MeOH adsorbed on fluorinated α-Al2O3(1-102), with 8.2 terminal F and 8.2 bridging F per nm² (undissociated, 0.82 molecules/nm²) was studied in r2SCAN+rVV10 (remark: the surface is metastable, as it has a lower form; a bond of the surface opens), where its shortest O-Al bond length between adsorbate and surface equals 1.83 Å, its shortest hydrogen bond donated by the adsorbate's O-H group, H···F distance equals 1.56 Å, its largest change in C–O bond distance upon adsorption equals 0.042 Å, its largest change in O–H bond distance upon adsorption equals 0.034 Å and its largest change in C–H bond distance upon adsorption equals -0.009 Å.